Simulation summary

compound, symmetry, case, method, remark, result
α-aluminium oxide, R-3c, "Ga(Al)–V(Al) pair, charge -2, spin 1/2, about C1 symmetry, nucleus: O with 4 Al at 1.86 to 2.04 Å, 2.48 Å from the atom with the most spin", HSE, -, net p spin on the atom (in its PAW sphere) 0.104 electrons
ordered Hf0.5Zr0.5O2, Pc, "Al(Zr)–F(O) pair, ordered alloy, lowest-energy configuration for each charge state", DD-r2SCAN, not checked against measurements, "relaxation volume (charge -1, Fermi level at the valence band top) 0.0 Å³; relaxation volume (charge -1, Fermi level at the conduction band bottom) -2.2 Å³"